First-principles data

According to r²SCAN+rVV10, the reaction Ga(NMe2)* + F* + Ga(NMe2)3(g) → Ga(NMe2)2* + GaF(NMe2)2(g) at a top Ga atom (originally bonded to 5 F) on fivefold-coordinated site on GaF3(01-12) (A = 2.01 nm² per surface cell) (remark: not checked against measurements; a state may be metastable; a structure isn't fully relaxed; its electronic state is in doubt) has a ΔE_rxn for the ligand-uptake step of -1.34 eV.

At the ωB97M-V//r²SCAN+rVV10 level, the reaction Ni* + Cl* + Hhfac(g) → Ni(hfac)* + HCl(g) at a top Ni atom (originally bonded to 5 Cl) on NiCl2 (10-14) surface (A = 1.44 nm² per surface cell) (remark: not checked against measurements) shows a ΔE_rxn for the ligand-uptake step of 0.30 eV.

According to rev-vdW-DF2//r²SCAN+rVV10, the reaction ScBr2* + F* + HBr(g) → ScBr3* + HF(g) at a top Sc atom (originally bonded to 5 F) on fivefold-coordinated site on ScF3(100) (A = 1.62 nm² per surface cell) (remark: not checked against measurements; a state may be metastable) has a ΔE_rxn for the ligand-uptake step of 0.72 eV.

At the r²SCAN+rVV10 level, the reaction Sr* + F* + Al(CH3)3(g) → Sr(CH3)* + AlF(CH3)2(g) at a top Sr atom (originally bonded to 7 F) on SrF2 (111) surface (A = 1.29 nm² per surface cell) (remark: not checked against measurements) shows a ΔE_rxn for the ligand-uptake step of 1.04 eV.

According to RPBE//r²SCAN+rVV10, the reaction Al(HCOO)2* + F* + HCOOH(g) → Al(HCOO)3* + HF(g) at the added Al atom (originally bonded to 5 F) on α-AlF3(01-12) + 1 AlF3 (A = 1.92 nm² per surface cell) (remark: not checked against measurements; a state may be metastable) has a ΔE_rxn for the ligand-uptake step of 0.59 eV.

According to r²SCAN+rVV10, the reaction Hf* + Htfac(g) → Hf(tfac)* + H* (on O) (tfac = trifluoroacetylacetonate) at a top Hf atom (originally bonded to 6 O) on bare (-111) surface of monoclinic HfO2 (A = 1.31 nm² per surface cell) (remark: not checked against measurements) has a ΔE_rxn for the ligand-uptake step of -3.02 eV.

At the RPBE//r²SCAN+rVV10 level, the reaction Sn(CH3COO)* + CH3COOH(g) → Sn(CH3COO)2* + H* (on O) at a top Sn atom (originally bonded to 5 O) on bare r-SnO2(110) (r = rutile) (A = 1.29 nm² per surface cell) (remark: not checked against measurements; a state may be metastable; sensitive to the slab's thickness) shows a ΔE_rxn for the ligand-uptake step of 0.05 eV.

According to HSE06-D3(BJ)//r²SCAN+rVV10, the reaction In* + F* + H(Me2amd)(g) → In(Me2amd)* + HF(g) (Me2amd = N,N'-dimethylacetamidinate) at a top In atom (originally bonded to 3 O and 3 F) on In2O3(111) (bixbyite, Ia-3, fluorinated surface, 3.4 F/nm²) (A = 1.78 nm² per surface cell) (remark: not checked against measurements; a state may be metastable) has a ΔE_rxn for the ligand-uptake step of -0.02 eV.

At the ωB97M-V//r²SCAN+rVV10 level, the reaction In* + F* + HI(g) → InI* + HF(g) at a top In atom (originally bonded to 6 F) on InF3 (01-12) surface (A = 1.17 nm² per surface cell) (remark: not checked against measurements) shows a ΔE_rxn for the ligand-uptake step of -0.60 eV.

According to ωB97M-V//r²SCAN+rVV10, the reaction Ti(CF3COO)* + CF3COOH(g) → Ti(CF3COO)2* + H* (on O) at a top Ti atom (originally bonded to 5 O) on bare rutile TiO2(110) (1.15 nm² cell) (remark: not checked against measurements; a state may be metastable; sensitive to the slab's thickness) has a ΔE_rxn for the ligand-uptake step of -1.01 eV.

At the rev-vdW-DF2//r²SCAN+rVV10 level, the reaction HfBr2* + F* + HBr(g) → HfBr3* + HF(g) at a top Hf atom (originally bonded to already come out onto the surface, 6.3 Å from its site, and has 6 F) on surface-fluorinated monoclinic HfO2(-111) (F coverage: 18.3 atoms/nm²) (surface: rebuilt, cell area: 1.31 nm²) (remark: not checked against measurements; the surface has many rebuilt forms, and lower ones may exist; the surface is metastable, as it has a lower form) shows a ΔE_rxn for the ligand-uptake step of 0.29 eV.

At the r²SCAN+rVV10 level, the reaction Zn(OCH3)* + F* + Si(CH3)3(OCH3)(g) → Zn(OCH3)2* + SiF(CH3)3(g) at a top Zn atom (originally bonded to 5 F) on ZnF2 (110) surface (A = 1.65 nm² per surface cell) (remark: not checked against measurements) shows a ΔE_rxn for the ligand-uptake step of -0.39 eV.

According to ωB97M-V//r²SCAN+rVV10, the reaction Zr* + F* + Ga(NMe2)3(g) → Zr(NMe2)* + GaF(NMe2)2(g) at a top Zr atom (originally bonded to 6 F) on β-ZrF4 (100) facet (A = 1.54 nm² per surface cell) (remark: not checked against measurements) has a ΔE_rxn for the ligand-uptake step of -0.04 eV.

At the rev-vdW-DF2//r²SCAN+rVV10 level, the reaction Pd(NH3)* + NH3(g) → Pd(NH3)2* at a top Pd atom (originally bonded to 4 Cl) on (110) surface of α-PdCl2 (A = 1.55 nm² per surface cell) (remark: not checked against measurements) shows a ΔE_rxn for the ligand-uptake step of -1.24 eV.

According to HSE06-D3(BJ)//r²SCAN+rVV10, the reaction Hf(hfac)3* + F* + Hhfac(g) → Hf(hfac)4* + HF(g) at a top Hf atom (originally bonded to 6 F) on amorphous HfF4 (A = 1.39 nm² per surface cell) (remark: not checked against measurements; a state may be metastable; crowded by its periodic images; includes a rearrangement of the surface; one site of one small amorphous model) has a ΔE_rxn for the ligand-uptake step of 0.48 eV.

According to HSE06-D3(BJ)//r²SCAN+rVV10, the reaction La(OCH3)2* + F* + Si(CH3)3(OCH3)(g) → La(OCH3)3* + SiF(CH3)3(g) at a top La atom (originally bonded to 9 F) on LaF3 (0001) surface (A = 1.33 nm² per surface cell) (remark: not checked against measurements) has a ΔE_rxn for the ligand-uptake step of 0.07 eV.